DFT results

Calculations on tetragonal Ni₂Cu₇Zn₃ [I4/mmm, tetragonal] with r2SCAN meta-GGA yield an electrons per atom (filled shells, Ni 3d) of 9.0, a band centre from the Fermi level (filled shells, Ni 3d) of -1.48 eV, an electrons per atom (filled shells, Cu 3d) of 9.8, a band centre from the Fermi level (filled shells, Cu 3d) of -3.20 eV, an electrons per atom (filled shells, Zn 3d) of 10 and a band centre from the Fermi level (filled shells, Zn 3d) of -7.62 eV.
Calculations on orthorhombic TaAsTe [Immm, orthorhombic] with r2SCAN meta-GGA yield a shear modulus of 59.4 GPa, a Young's modulus of 150 GPa, a Poisson ratio of 0.26, a density of 10 g/cm³, a hydrostatic bulk modulus of 101 GPa and a universal anisotropy index of 0.38.